Calculated properties

At the r2SCAN+rVV10 level, Pd$_{5}$B$_{2}$ (100) deposited on hexagonal GaN (11-20) shows a shortest distance across of 1.45 Å and an interface dipole of 0.351 eV.